Simulation summary

crystal  symmetry  system  experimental value  theory  modulus of elasticity in shear [GPa]  E-modulus [GPa]
zinc-blende CoO  F-43m  -  CoO (cubic, Fm-3m): Young's modulus = 186 GPa (polycrystal, 293 K, isotropic average from single-crystal data); CoO (rock salt, Fm-3m): shear modulus = 69.5 GPa (single crystal, 295 K, Hill average from single-crystal constants, ultrasonic pulse)  DFT-r2SCAN  37  103
Sc<sub>4</sub>Pd<sub>2</sub>In<sub>5</sub>  Pbam  -  -  DFT-r2SCAN  33  86
kesterite Ag<sub>2</sub>ZnSiS<sub>4</sub>  -  -  -  r2SCAN+rVV10  17  46
BaNi<sub>4</sub>O<sub>8</sub>  R-3m  -  -  r2SCAN+U  46  119
Mn6Ga2C  Fm-3m  -  -  DFT-r2SCAN  66  164
ordered CdSe<sub>0.5</sub>S<sub>0.5</sub>  R3m  -  -  DFT-r2SCAN  16  44
NdCoAl<sub>4</sub>  Pmma  -  -  DFT-r2SCAN  71  172
kotulskite (palladium monotelluride)  P6<sub>3</sub>/mmc  -  -  DFT-r2SCAN  19  54
Ca<sub>2</sub>Y<sub>2</sub>Al<sub>4</sub>O<sub>11</sub>  Cm  -  -  DFT-r2SCAN  98  246
In<sub>3</sub>VO<sub>7</sub>  Cmcm  -  -  DFT-r2SCAN  69  182
Ni<sub>9</sub>SiSb<sub>2</sub>  R-3m  -  -  DFT-r2SCAN  76  203
Mg5O2(AsO4)2  P-1  no spin  -  r2SCAN+U  44.4  110
Pr<sub>2</sub>MnTiO<sub>6</sub>  P2<sub>1</sub>/c  -  -  r2SCAN+U  73  192
patronite vanadium tetrasulfide  -  -  -  r2SCAN+rVV10  11  29
AlCrO<sub>3</sub>  C2/c  -  -  r2SCAN+U  75  196
Na<sub>2</sub>HgSiTe<sub>4</sub>  I-4  -  -  DFT-r2SCAN  6  15
Mg30FeSnO32  P4/mmm  -  -  r2SCAN+U  119  287
La<sub>5</sub>SiTe<sub>4</sub>  I4/m  -  -  r2SCAN+rVV10  31  79
Ag<sub>3</sub>MgF<sub>6</sub>  P2<sub>1</sub>/c  -  -  DFT-r2SCAN  17  47
anti-Ruddlesden–Popper Ca4As2O  I4/mmm  -  -  r2SCAN+rVV10  47  113
Rh2O3(II)-type alumina  -  -  Al2O3 (phase not stated): shear modulus = 148 GPa (ceramic); Al2O3 (α, R-3c): Young's modulus = 390 GPa (ceramic)  r2SCAN+rVV10  167  412
PrRh6Ge4  P-6m2  -  -  DFT-r2SCAN  84  220
Ge3Se4  C2/m  -  -  DFT-r2SCAN  24  62
Zr4BN3  Pm-3m  -  -  DFT-r2SCAN  160  390
CsFe2As2  I4/mmm  -  -  DFT-r2SCAN  25  60
InSbBr<sub>6</sub>  C2  -  -  r2SCAN+rVV10  8  19
magnesium antimonate  P-31m  -  -  DFT-r2SCAN  70  178
cinnabar (mercury sulfide)  -  -  -  r2SCAN+rVV10  15  37
Sc<sub>5</sub>Si<sub>2</sub>Te  I4/mcm  -  -  r2SCAN+rVV10  51  127
NiAsO<sub>4</sub>  I4<sub>1</sub>md  -  -  r2SCAN+U  94  242
Nb6InC4  Cmcm  -  -  DFT-r2SCAN  119  303
MgSb2  I4122  -  -  DFT-r2SCAN  15  38